dissociation of Mo(N(CH3)2)4* into Mo(CH3NCH2)(N(CH3)2)3* and H* on Mo(110) with 14.3 preadsorbed Si atoms per nm², lateral cell area: 1.75 nm²; harmonic transition-state theory on RPBE//rev-vdW-DF2 (remark: includes a transfer of charge that depends on the cell, and is probably overstated); base-10 logarithm of the forward reaction rate constant in s⁻¹ at 200 °C: 4.2; base-10 logarithm of the forward reaction rate constant in s⁻¹ at 300 °C: 5.6; base-10 logarithm of the forward reaction rate constant in s⁻¹ at 400 °C: 6.4
decomposition of surface-bound CH3C(CH2)N to surface-bound CH3CN and CH2 on silicon-terminated CoSi2(111); harmonic transition-state theory on rev-vdW-DF2 (remark: this method missed its lab check on barriers); base-10 logarithm of the forward reaction rate constant in s⁻¹ at 200 °C: -3.3; base-10 logarithm of the forward reaction rate constant in s⁻¹ at 300 °C: -0.5; base-10 logarithm of the forward reaction rate constant in s⁻¹ at 400 °C: 1.5; base-10 logarithm of the per-site reverse rate constant in s⁻¹ at 300 °C and unit coverages: 5.4